Computed values

Crystal, Case, Functional, Remark, Result
Mg-doped rutile TiO2 with 1 Mg replacing Ti and 1 O vacancy per 8 formula units, "lowest arrangement found, (101) film clamped to the lattice of RuO2, space group P1, the ideal rutile cell's axes", r²SCAN+rVV10, not checked against measurements; for one orientation of the dopants; undoped rutile TiO2 comes out much too soft; includes local shifts around the defects, mean polar displacement of Ti along a 0.002 Å; mean polar displacement of Ti along b 0.002 Å; mean polar displacement of Ti along c 0.087 Å; ionic polarization from formal charges 14.4 μC/cm²
"BaTiO3 (perovskite, 8 f.u. cell, 5 Zr in place of Ti)", "one quasi-random cell, stress-free, space group Pm, pseudocubic axes a ≤ b ≤ c", LDA, not checked against measurements; functionals give different space groups; includes local shifts around the defects, mean polar displacement of Ti along a 0.000 Å; mean polar displacement of Ti along b 0.102 Å; mean polar displacement of Ti along c 0.103 Å
Dy-doped rutile TiO2 with 2 Dy replacing Ti and 1 O vacancy per 16 formula units, "lowest arrangement found, stress-free, space group P1, the ideal rutile cell's axes a ≤ b", r²SCAN+rVV10, not checked against measurements; the rutile cell is partly reconstructed; the rutile cell can't hold a distortion that may lower it; undoped rutile TiO2 comes out much too soft; includes local shifts around the defects, mean polar displacement of Ti along a 0.050 Å; mean polar displacement of Ti along b 0.042 Å; mean polar displacement of Ti along c 0.029 Å
Al-doped rutile TiO2 with 2 Al replacing Ti and 1 O vacancy per 8 formula units, "lowest arrangement found, (110) film clamped to the lattice of IrO2, space group Cm, the ideal rutile cell's axes a ≤ b", PBEsol, not checked against measurements; undoped rutile TiO2 comes out much too soft; includes local shifts around the defects, mean polar displacement of Ti along a 0.035 Å; mean polar displacement of Ti along b 0.035 Å; mean polar displacement of Ti along c 0.157 Å